Crystal	Space group	Method	Remark	Lattice parameter c [Å]
LaFCl2	R3m	HSE06+D3	doubtful: two programs disagree under rev-vdW-DF2	19.59